Simulation summary

With r2SCAN, we obtain for a MoNb(110) slab (Pm-3m) (13.6 Å film) a surface energy of 2.75 J/m². Calculations on a BiSn2Ga2(101) slab (I4/mmm) (3.8 Å film) with LDA (remark: doubtful: it includes the strain energy of another functional's geometry) yield a surface energy of 0.62 J/m². Calculations on the (010) surface of ScTa2Ru (Immm) (9.0 Å film) with HISS (remark: doubtful: it includes the strain energy of another functional's geometry) yield a surface energy of 2.35 J/m². Calculations on a ZrHf3C4(110) slab (P4/mmm) (9.2 Å film) with HSE06 (remark: doubtful: it includes the strain energy of another functional's geometry) yield a surface energy of 1.85 J/m². Calculations on a CuPd2Zr(100) slab (Pmmn) (9.1 Å film) with LDA (remark: doubtful: it includes the strain energy of another functional's geometry) yield a surface energy of 1.90 J/m². With PET-OMAD-S (machine-learned potential), we obtain for the (001) surface of IrAsTe (P213) (12.3 Å film) a surface energy of 1.15 J/m². With PET-OMat-S (machine-learned potential), we obtain for a Fe4MoTa(10-10) slab (P-3m1) (4.0 Å film) a surface energy of 2.84 J/m². With SCAN+rVV10, we obtain for a KClF2(11-20) slab (R-3m) (13.0 Å film) (remark: doubtful: it includes the strain energy of another functional's geometry) a surface energy of 0.21 J/m². Calculations on a ZrMgSb2(10-10) slab (P-3m1) (7.1 Å film) with r²SCAN+SOC (remark: doubtful: it includes the strain energy of another functional's geometry) yield a surface energy of 0.81 J/m². Calculations on a BiHfMg(100) slab (P4/nmm) (4.3 Å film) with PBEsol yield a surface energy of 1.21 J/m². With HSE06, we obtain for the (11-20) surface of Nb4V2Mo3 (P-3m1) (4.5 Å film) (remark: doubtful: it includes the strain energy of another functional's geometry) a surface energy of 2.73 J/m². With PET-OMAD-S (machine-learned potential), we obtain for an Au3Pd(10-10) slab (P6_3/mmc) (9.8 Å film) a surface energy of 1.11 J/m². Calculations on an AlNiZr(10-10) slab (P-62m) (5.9 Å film) with PET-OMat-S (machine-learned potential) yield a surface energy of 1.95 J/m². With PBEsol, we obtain for an Al2Fe3Ge(10-10) slab (P6_3/mmc) (8.4 Å film) a surface energy of 2.20 J/m². Calculations on a RbHS(100) slab (Cmcm) (9.8 Å film) with HSE06 yield a surface energy of 0.14 J/m². With PBEsol, we obtain for a NiCoFe(001) slab (Pnma) (3.7 Å film) a surface energy of 2.78 J/m².